Crystal  System  Theory  Remark  Shortest Cl(adsorbate)–Ta(surface) bond length [Å]  d_max(Cl–Ta) to the surface [Å]  Perpendicular height above the outermost heavy atom of the adsorbate-free substrate [Å]
bare θ-TaN(0001), ending in Ta  Cl atom (bonded to 3 Ta of the surface) of reacted SiMe3Cl (split into C2H6Si (on Ta), CH3 (on Ta) and Cl (on Ta)), surface coverage 1.12 nm⁻²  r2SCAN+rVV10  the surface is metastable, as it has a lower form; other products may be lower  2.49  2.65  1.9